tetragonal BaTiO3 in P4mm | the Bethe-Salpeter equation (on r²SCAN's bands, from G0W0's gap) | calculated excitation energy of the lowest bright exciton (using the G0W0 quasiparticle gap) 3.62 eV
MgZrO3 in R3c | the Bethe-Salpeter equation (on r²SCAN's bands, from G0W0's gap) | calculated excitation energy of the lowest bright exciton (using the G0W0 quasiparticle gap) 6.23 eV
NdBrF2 in R-3m | the Bethe-Salpeter equation (on r²SCAN's bands, from G0W0's gap) (remark: 4f levels left out) | calculated excitation energy of the lowest bright exciton (using the G0W0 quasiparticle gap) 7.12 eV
ZnGeTeO6 in P312 | the Bethe-Salpeter equation (on r²SCAN's bands, from G0W0's gap) | calculated excitation energy of the lowest bright exciton (using the G0W0 quasiparticle gap) 4.49 eV
HfO2 in Pca21 | the Bethe-Salpeter equation (on r²SCAN's bands, from G0W0's gap) | calculated excitation energy of the lowest bright exciton (using the G0W0 quasiparticle gap) 6.08 eV
Hf3SnO8 in P1, gap: G0W0 | the Bethe-Salpeter equation (on r²SCAN's bands, from G0W0's gap) | calculated excitation energy of the lowest bright exciton (using the G0W0 quasiparticle gap) 5.43 eV
aragonite-type PrBO3 | the Bethe-Salpeter equation (on r²SCAN's bands, from G0W0's gap) (remark: 4f levels left out) | calculated excitation energy of the lowest bright exciton (using the G0W0 quasiparticle gap) 6.81 eV
Si2ON2 in Cmc21 | the Bethe-Salpeter equation (on r²SCAN's bands, from G0W0's gap) | calculated excitation energy of the lowest bright exciton (using the G0W0 quasiparticle gap) 7.14 eV
SrNdAlO4 in I4mm | the Bethe-Salpeter equation (on r²SCAN's bands, from G0W0's gap) (remark: 4f levels left out) | calculated excitation energy of the lowest bright exciton (using the G0W0 quasiparticle gap) 5.53 eV
RbScF4 in Cmcm | the Bethe-Salpeter equation (on r²SCAN's bands, from G0W0's gap) | calculated excitation energy of the lowest bright exciton (using the G0W0 quasiparticle gap) 8.60 eV
Sr2SnO4 in Cmce | the Bethe-Salpeter equation (on r²SCAN's bands, from G0W0's gap) | calculated excitation energy of the lowest bright exciton (using the G0W0 quasiparticle gap) 5.18 eV
hexagonal Pr2O3 | the Bethe-Salpeter equation (on r²SCAN's bands, from G0W0's gap) (remark: 4f levels left out) | calculated excitation energy of the lowest bright exciton (using the G0W0 quasiparticle gap) 5.64 eV
Hf3SiO8 in P-43m | the Bethe-Salpeter equation (on r²SCAN's bands, from G0W0's gap) | calculated excitation energy of the lowest bright exciton (using the G0W0 quasiparticle gap) 5.84 eV
SrSiF6 in R-3m | the Bethe-Salpeter equation (on r²SCAN's bands, from G0W0's gap) | calculated excitation energy of the lowest bright exciton (using the G0W0 quasiparticle gap) 12.13 eV
Bi2(SeO3)2(SeO4) in C2/c | the Bethe-Salpeter equation (on r²SCAN's bands, from G0W0's gap) | calculated excitation energy of the lowest bright exciton (using the G0W0 quasiparticle gap) 5.17 eV
CaMg2N2 in P-3m1, gap: G0W0 | the Bethe-Salpeter equation (on r²SCAN's bands, from G0W0's gap) | calculated excitation energy of the lowest bright exciton (using the G0W0 quasiparticle gap) 3.64 eV
Ba2Zn3F10 in C2/m | the Bethe-Salpeter equation (on r²SCAN's bands, from G0W0's gap) | calculated excitation energy of the lowest bright exciton (using the G0W0 quasiparticle gap) 8.71 eV
Ga2Ge2O7 in P21/c | the Bethe-Salpeter equation (on r²SCAN's bands, from G0W0's gap) | calculated excitation energy of the lowest bright exciton (using the G0W0 quasiparticle gap) 5.17 eV
CsBeF3 in Pnma | the Bethe-Salpeter equation (on r²SCAN's bands, from G0W0's gap) | calculated excitation energy of the lowest bright exciton (using the G0W0 quasiparticle gap) 10.12 eV
Ba3Ga4O9 in P-1 | the Bethe-Salpeter equation (on r²SCAN's bands, from G0W0's gap) | calculated excitation energy of the lowest bright exciton (using the G0W0 quasiparticle gap) 5.13 eV
CaGa2O4 in P21, gap: G0W0 | the Bethe-Salpeter equation (on r²SCAN's bands, from G0W0's gap) | calculated excitation energy of the lowest bright exciton (using the G0W0 quasiparticle gap) 5.23 eV
CsZnI3 in Cmc21, gap: G0W0 | the Bethe-Salpeter equation (on r²SCAN's bands, from G0W0's gap) | calculated excitation energy of the lowest bright exciton (using the G0W0 quasiparticle gap) 4.55 eV